DFT results

Compound  Space group  System  Functional  Remark  Result
ordered CoP0.5As0.5  Pmc2_1  -3.6% biaxial strain in the (001) plane, other dimensions held  PBEsol  -  mean distance to the nearest neighbour 2.201 Å; shortest distance from As to its first shell of neighbours 2.246 Å; longest distance from As to its first shell of neighbours 2.330 Å
In2B2N3P  Pmm2  on the lattice of Ga2B2N3P  rev-vdW-DF2  -  mean distance to the nearest neighbour 1.615 Å; mean distance from the In site to its first shell of neighbours 2.002 Å
Sc2PtCdZn2  Amm2  +3.6% shear strain between [100] and [010]  PBEsol  -  mean distance to the nearest neighbour 2.673 Å; shortest distance from Zn to its first shell of neighbours 2.557 Å; longest distance from Zn to its first shell of neighbours 3.197 Å
Fe3Co2Ni  Cmmm  -1.5% uniaxial strain along [010], other dimensions held  PBE  -  mean distance to the nearest neighbour 2.438 Å; shortest distance from Co to its first shell of neighbours 2.424 Å; longest distance from Co to its first shell of neighbours 3.022 Å
Co2OTe  P3m1  +3.6% uniaxial strain along [11-20], other dimensions held  PBEsol  -  mean distance to the nearest neighbour 2.018 Å; shortest distance from O to its first shell of neighbours 1.824 Å; longest distance from O to its first shell of neighbours 2.012 Å
VTaSi4  Amm2  on the lattice of TiTaSi4  PBEsol  -  mean distance to the nearest neighbour 2.509 Å; mean distance from the V site to its 10 nearest neighbours 2.608 Å
ordered Si0.5Ge0.3Sn0.2  R3m  +2.4% uniaxial strain along [0001], other dimensions held  r²SCAN  -  mean distance to the nearest neighbour 2.464 Å; shortest distance from Si to its first shell of neighbours 2.391 Å; longest distance from Si to its first shell of neighbours 2.632 Å
chalcopyrite MgSnAs2  I-42d  on the lattice of CdSnAs2  PBEsol  -  mean distance to the nearest neighbour 2.630 Å; mean distance from the Mg site to its 4 nearest neighbours 2.632 Å
Al4HfZrC5  R3m  +2.4% biaxial strain in the (0001) plane, other dimensions held  PBEsol  -  mean distance to the nearest neighbour 2.110 Å; shortest distance from Zr to its first shell of neighbours 2.383 Å; longest distance from Zr to its first shell of neighbours 2.397 Å
HfZrN2O  Cm  +4.5% biaxial strain in the (010) plane, other dimensions held  r²SCAN  -  mean distance to the nearest neighbour 2.168 Å; shortest distance from Hf to its first shell of neighbours 2.082 Å; longest distance from Hf to its first shell of neighbours 2.449 Å
normal spinel CoGa2O4  -  on the lattice of MnGa2O4  PBEsol  -  mean distance to the nearest neighbour 1.998 Å; mean distance from the Co site to its 4 nearest neighbours 1.990 Å
Cs2TeBr6  Fm-3m  on the lattice of Cs2TeI6  PBEsol  -  mean distance to the nearest neighbour 3.032 Å; mean distance from the Br site to its first shell of neighbours 2.726 Å
KMoS2  P-1  +2% uniaxial strain along [100], other dimensions held  PBEsol  -  mean distance to the nearest neighbour 2.550 Å; shortest distance from S to its first shell of neighbours 2.362 Å; longest distance from S to its first shell of neighbours 2.606 Å
Ti2CS2  I4/mmm  on the lattice of Hf2CS2  PBE+D3(BJ)  -  mean distance to the nearest neighbour 2.347 Å; mean distance from the Ti site to its 2 nearest neighbours 2.165 Å
cubic BaTiO3  Pm-3m  -4.5% biaxial strain in the (001) plane, other dimensions held  PBEsol  -  mean distance to the nearest neighbour 2.075 Å; shortest distance from Ba to its first shell of neighbours 2.687 Å; longest distance from Ba to its first shell of neighbours 2.751 Å
La2RuAlO6  I4/m  +1.5% biaxial strain in the (001) plane, other dimensions held  PBEsol  -  mean distance to the nearest neighbour 2.031 Å; shortest distance from Ru to its first shell of neighbours 2.017 Å; longest distance from Ru to its first shell of neighbours 2.054 Å
NiPS3  C2/m  +3% uniaxial strain along [100], other dimensions held  PBE+D3(BJ)  not the ground state  mean distance to the nearest neighbour 2.128 Å; shortest distance from S to its first shell of neighbours 2.053 Å; longest distance from S to its first shell of neighbours 2.067 Å
GeZrO3  Pm-3m  on the lattice of SnZrO3  PBEsol  -  mean distance to the nearest neighbour 2.231 Å; mean distance from the Ge site to its 12 nearest neighbours 2.914 Å
TiNbRu4Al2  R-3m  +1% biaxial strain in the (0001) plane, other dimensions held  r²SCAN  -  mean distance to the nearest neighbour 2.625 Å; shortest distance from Nb to its first shell of neighbours 2.646 Å; longest distance from Nb to its first shell of neighbours 2.667 Å
SrPtIn2  Cmcm  +3% shear strain between [001] and [100]  PBE  -  mean distance to the nearest neighbour 2.895 Å; shortest distance from In to its first shell of neighbours 2.818 Å; longest distance from In to its first shell of neighbours 3.660 Å
CaTaNb2O6  Cm  on the lattice of BaTaNb2O6  LDA  -  mean distance to the nearest neighbour 2.027 Å; mean distance from the Ca site to its 12 nearest neighbours 2.754 Å
Sm3InN  Pm-3m  +1.5% uniaxial strain along [001], other dimensions held  PBE  -  mean distance to the nearest neighbour 2.719 Å; shortest distance from In to its first shell of neighbours 3.541 Å; longest distance from In to its first shell of neighbours 3.568 Å
In3Al5N8  Pm  on the lattice of Ga3Al5N8  PBEsol  -  mean distance to the nearest neighbour 1.864 Å; mean distance from the In site to its 4 nearest neighbours 2.039 Å
InN  -  +1.5% biaxial strain in the (10-10) plane, other dimensions held  PBEsol  -  mean distance to the nearest neighbour 2.176 Å; shortest distance from In to its first shell of neighbours 2.176 Å; longest distance from In to its first shell of neighbours 2.190 Å
Zn2SnO4  Pbam  +1% biaxial strain in the (001) plane, other dimensions held  r²SCAN  -  mean distance to the nearest neighbour 1.969 Å; shortest distance from O to its first shell of neighbours 1.942 Å; longest distance from O to its first shell of neighbours 2.143 Å
Ti3VO8  Cm  +1% biaxial strain in the (001) plane, other dimensions held  PBE  -  mean distance to the nearest neighbour 1.891 Å; shortest distance from Ti to its first shell of neighbours 1.850 Å; longest distance from Ti to its first shell of neighbours 2.161 Å
ZrSiO4  I41/amd  +1.5% uniaxial strain along [001], other dimensions held  PBEsol  -  mean distance to the nearest neighbour 1.723 Å; shortest distance from Zr to its first shell of neighbours 2.131 Å; longest distance from Zr to its first shell of neighbours 2.293 Å
TiCoBi  F-43m  on the lattice of ZrCoBi  PBEsol  -  mean distance to the nearest neighbour 2.659 Å; mean distance from the Ti site to its 4 nearest neighbours 2.659 Å
CoCrCl6  -  2D slab, on the lattice of TiCrCl6  PBEsol  -  mean distance to the nearest neighbour 2.263 Å; height between the outermost atoms 2.492 Å; mean distance from the Co site to its 6 nearest neighbours 2.251 Å
AgGaSSe  -  sheet  PBEsol  -  mean distance to the nearest neighbour 2.417 Å; height between the outermost atoms 4.021 Å; lattice constant a 3.946 Å; mean distance from the Ag site to its 4 nearest neighbours 2.362 Å
Th2N2Se  I4/mmm  on the lattice of Th2N2Te  r²SCAN  -  mean distance to the nearest neighbour 2.605 Å; mean distance from the Se site to its 22 nearest neighbours 3.872 Å
ordered Sn0.125Si0.875C  P3m1  +1.6% biaxial strain in the (0001) plane, other dimensions held  r²SCAN  -  mean distance to the nearest neighbour 1.904 Å; shortest distance from C to its first shell of neighbours 1.854 Å; longest distance from C to its first shell of neighbours 2.056 Å